DFT results

amorphous carbon-doped silicon oxide (SiCOH) with a methyl/Si molar ratio of two thirds (represented by Si₂₇C₁₈O₄₅H₅₄), one H2O molecule, at the saddle point for passage through one cell's bottleneck, whose centre lies 2.19 Å from the closest atom of the undistorted glass network, closest approach 2.23 Å between H and H by r²SCAN+rVV10 (remark: the glass is a bond-switching model; a lower path may be missing; the top is approximate, as no saddle converged) -> net Bader charge on the molecule 0.00 e, longest molecular bond length 0.967 angstrom, greatest distance moved by any atom of the glass 0.30 angstrom, E_strain (glass) 0.04 eV
non-crystalline Al₂O₃ with 7.2 surface OH groups per square nanometer, reaction CH3S* + H* → MeSH at a full inhibitor layer of methanethiol (bound by MeSH + OH* → CH3S* + H2O; 4.5 per nm²), in-plane cell area 1.11 nm² by transition-state theory on r²SCAN+rVV10 (remark: this method missed its lab check on layers' densities and losses; an unconfirmed saddle; one patch of a glass that a learned potential made; the slab has a lower form; with estimated vibrations) -> forward activation energy from the Arrhenius equation at 250 °C 1.01 eV, decadic logarithm of the prefactor k_0 (in s⁻¹) for the forward step at 250 °C 13.5, decadic logarithm of the rate constant for the forward step in s⁻¹ at 250 °C 3.7, decadic logarithm of the reverse reaction rate constant, k in s⁻¹, at 250 °C 10.8
monoclinic HfO₂, substitutional P on the O site, charge 0, spin 1/2, on the O site with 3 Hf at a mean 2.08 Å, about C1 symmetry, nucleus: P with 4 Hf at 2.42 to 2.78 Å and 3 O at 2.59 to 2.76 Å, part of the defect and with the most spin by hybrid DFT (HSE06) (remark: this charge is never the stable one; the isotropic part lacks core polarization) -> weakest principal phosphorus-31 hyperfine coupling -110 MHz, intermediate-magnitude principal value of the ³¹P hyperfine tensor -116 MHz, largest-magnitude principal value of the ³¹P hyperfine tensor 609 MHz
half-Heusler BiNiMg by DFT (r2SCAN) (remark: not checked against measurements) -> fraction of the Fermi surface area on open sheets 94 %, fraction of the total Fermi surface area in closed hole pockets 6 %
single W atom on suspended single-layer InSe with one V_Se in the top face by HSE06+rVV10 on r²SCAN+rVV10 geometries (remark: the same calculation in r2SCAN+rVV10 missed its lab check; may not be converged; the highest hop lies on one face, not in the crossing) -> E_TS (through-sheet penetration, free atom = 0) -1.64 eV, E_TS for penetration vs. adatom on the pristine sheet -0.42 eV
amorphous SiO2 with 4.1 OH per nm², carrying the product of O-H* + Ru(EtCp)(dmpd) → O-Ru(EtCp)* + Hdmpd, reaction Ru(EtCp)* + H2 → RuH(EtCp)* + H* (with that H on an atom that held the fragment), in-plane cell area 1.45 nm² by r²SCAN+rVV10 (remark: one patch of a glass that a learned potential made; the precursor's own reaction is doubtful; the reference surface isn't in its lowest form; the reference surface relaxed to a lower form; the slab has a lower form) -> Bader net atomic charge of the reacting O at the saddle point -1.47 e, Bader net atomic charge of the reacting Ru at the saddle point 0.70 e
substitutional nitrogen impurity on a host site 3.9 Å below the stepped (101̄5) face of ruthenium, N moves off-site on relaxation by r²SCAN+rVV10 on rescaled rev-vdW-DF2 geometries (remark: the same calculation in rev-vdW-DF2 missed its lab check on pure metals) -> substitution energy E_sub with NH₃ gas minus 3/2 H₂ as the N reservoir and solid Ru as the Ru reservoir 3.78 eV
HfN in Fm-3m, Zn on Hf's site by DFT (r2SCAN) -> partial charge on zinc from Bader analysis 1.18 e, local magnetic moment on Zn 0.0 μB, trace of the relaxation volume tensor -1.8 Å3, closest Zn-N contact 2.25 angstrom
hydroxylated monoclinic ZrO2(-111), with 4.5 bridging OH per nm², reaction C4H12NOSi* + H2 → C4H13NOSi + H* at a full inhibitor layer of bis(dimethylamino)dimethylsilane (bound by SiMe2(NMe2)2 + H* → SiC4H12N* + C2H7N; 2.3 per nm²), 1.33 nm² cell, gas at 10 Pa by transition-state theory on HSE06-D3(BJ)//r²SCAN+rVV10 (remark: r2SCAN+rVV10 missed its lab check on layers' densities and losses; other bonds change too; with estimated vibrations) -> E_a,des of the gaseous product at 250 °C (Arrhenius) 1.31 eV, log10 k_des (k_des in s⁻¹) for the gaseous product at 250 °C 8.6
SiC in F-43m, perfect screw dislocation, Burgers vector 1/2⟨110⟩, line along ⟨110⟩, core structure: glide set, reconstructed with a double period, dipole array with cores 15 Å apart by DFT (r2SCAN) (remark: not checked against measurements) -> smallest Si-C bond distance in the core region 1.82 angstrom, upper limit of the silicon–carbon bond lengths at the core 2.04 angstrom, d_C-C (core) 1.68 angstrom, d_Si-Si (core) 2.52 angstrom
aqueous cleavage of the Si-N bond of Si(OH)-NH at a corner of the cage Si4(NH)6, whose other corners bear H (a cluster model of silicon nitride) by acid hydrolysis with H3O⁺, associative attack at 1 molar etchant, with 3 more water molecules included explicitly by r²SCAN-D4/SMD//B3LYP-D4 (remark: this method missed its lab check; ωB97M-V's Si-N barriers are far below those from measured etch rates) -> overall free-energy barrier ΔG‡ (25 °C, largest climb from the reactants or any earlier minimum) 22.0 kJ/mol, log10 of the Eyring rate constant per bond (s⁻¹) at 25 °C and 1 M etchant 8.9
dissociative electron ionisation of an isolated Al(CF₃)Cl molecule into AlCl⁺, neutral CF₃ and 2 outgoing electrons by r²SCAN-D4//ωB97X-D3(BJ) (remark: not checked against measurements) -> thermochemical onset at 0 K 10.38 eV
PtCaAs in I4₁md, No. 109, geometry optimized at the r²SCAN level by r²SCAN with spin–orbit coupling + Boltzmann transport with a constant mean free path (remark: not checked against measurements) -> relative resistivity change in a transverse magnetic field (orbital effect, averaged over three axes, B times mean free path of 100 T nm) 5.9 %, relative resistivity change in a transverse magnetic field (orbital effect, averaged over three axes, B times mean free path of 1000 T nm) 90 %, longitudinal orbital magnetoresistance Δρ/ρ at Bℓ = 100 T nm, averaged over three axes 2.1 %, longitudinal orbital magnetoresistance Δρ/ρ at Bℓ = 1000 T nm, averaged over three axes 17 %
antipolar orthorhombic (Pbca) ZrO2 with Y on 6.25% of the cation sites and compensating vacancies on 1.56% of the O sites, clamped to the polar phase's (001) plane at +3% biaxial strain, in its own lowest orientation, one quasi-random Zr30Y2O63 cell by r²SCAN+rVV10 (remark: not checked against measurements) -> energy relative to the polar o-phase (Pca2_1) film -22.6 meV per formula unit
TiB₂ in P6/mmm, No. 191, Mo interstitial migration by PBEsol on r²SCAN geometries (remark: not checked against measurements) -> in-plane migration barrier, (001) plane 1.14 eV, E_m (3D) 2.06 eV, true interstitial energy above the ground-state configuration on a host lattice site 0.38 eV, E_m for the direct interstitial mechanism, solute never residing on a host site 0.76 eV
bare TiN(100) surface, TiCl4 adsorbed, in-plane cell area 1.16 nm² by rev-vdW-DF2//r²SCAN+rVV10 (remark: not checked against measurements) -> E_ads of the molecule (negative = bound) -3.84 eV
reaction Mo((CH3)3CN)2(N(CH3)2)2* → Mo((CH3)3CN)(N(CH3)2)2* + (CH3)3CN* on Mo(321) by optB88-vdW//rev-vdW-DF2 (remark: the same calculation in rev-vdW-DF2 missed its lab check; no saddle was found on the path) -> ΔE_max of the proposed path vs. adsorbed reactant 0.27 eV, apparent activation energy along the proposed path, relative to the reactant in the gas phase -4.40 eV
amorphous indium gallium oxide with an atomic In:Ga ratio of 1:1, H atom (neighbours In at 1.95 Å (which has 6 O), In at 2.13 Å (5 O); nearest O at 2.51 and 2.93 Å) at an O vacancy holding two H (charge 0; as two H on metals; the missing O was bonded to 1 In and 2 Ga; nearest metals Ga at 1.9 Å, Ga at 2.0 Å, In at 2.2 Å, In at 3.2 Å and Ga at 3.2 Å) by LAK on r²SCAN geometries (remark: such values missed their lab check, which had only other elements; a learned potential made the glass) -> NQCC C_Q for ²H 0.029 MHz, asymmetry parameter η of the electric field gradient tensor 0.80
amorphous InGaZnO4, O atom (bonded to 1 In, 2 Ga and 1 Zn; 2.88 Å from the defect) at an O vacancy holding one H (charge +1; as H on metal; the missing O was bonded to 1 In, 1 Ga and 2 Zn; nearest metals Zn at 2.1 Å, Ga at 2.1 Å, In at 2.1 Å, Zn at 2.3 Å and Zn at 3.3 Å) by DFT (r2SCAN) (remark: not checked against measurements; a learned potential made the glass; without the cell's charged background, about 0.2 eV higher per unit of positive charge; with the core hole its sign may differ) -> initial-state O 1s core-level binding energy shift relative to the O average in the defect-free film 0.37 eV, change in the atom's initial-state O 1s binding energy on introducing the defect -0.04 eV
polar Pca2₁ HfO₂ containing Al on 12.5% of cation sites together with compensating O-site vacancies on 3.12% of O sites, no applied stress, random alloy modelled by one Hf₂₈Al₄O₆₂ SQS, single-domain, axis convention: 1 the longest axis, 3 parallel to P on the fluorite-referenced branch by r²SCAN+rVV10 (remark: not checked against measurements; a more distorted form of the stress-free polar phase is lower) -> elastic tensor component C44 85 GPa, elastic tensor component C55 48 GPa, elastic tensor component C66 100 GPa
thermal ALD of Al3Sc on Al/Sc-terminated Al3Sc(111) from Sc(Me-amd)Cp2, then Al(N(CH3)2)3, then H2, doses: 10 Pa for 2 s then 100 Pa for 10 s then 100 Pa for 10 s, with 5 s purges, Me-amd: N,N'-dimethylacetamidinate by a mean-field microkinetic model on r²SCAN+rVV10//rev-vdW-DF2 (worse than guessing on published processes) (remark: this model missed its lab check; the model has no sink for the precursor's carbon, so any that stays limits growth; saturation is unsure, as dense layers rebuild the surface; no growth of Al3Sc, with solid ScN favoured; that may be false, as this functional puts deposition too far uphill) -> net per-cycle Al growth at 100 °C 0.00 atoms/nm², net per-cycle Sc growth at 100 °C 0.00 atoms/nm²
process H₂O₂ + GeF₃(SnH₃) → H₂O + GeF₃(OSnH₃) in the aqueous phase, solutes in molecular (undissociated) form, 1 M in pure water, implicit solvation only by ωB97M-V/C-PCM//B3LYP-D4 (remark: checked against only a few measurements) -> ΔG of reaction (25 °C) -325.7 kJ/mol
an O vacancy near the interface of HfO2/SiO2 on Si(001), 0.3 Å into the Si from interface 1, the upper (001) face of Si against SiO2, total charge 0, reaction: among the atoms of Si-Si + HCl, a step that breaks Si-Si, Hf-Cl and O-H and forms Si-H, Si-Cl and Si-H by HISS (remark: one path at one site in one model; an end point may not be fully relaxed; not checked against measurements) -> energy of the initial state with respect to the neutral site plus free HCl -0.93 eV
elementary step cyclo[CCHCH(O)CHCHCH]* + O* -> cyclo[CCH(O)CHCCHCH]* + OH* on the W(110) surface by rev-vdW-DF2 (remark: this method missed its lab check) -> activation barrier with respect to the separately adsorbed reactants 2.02 eV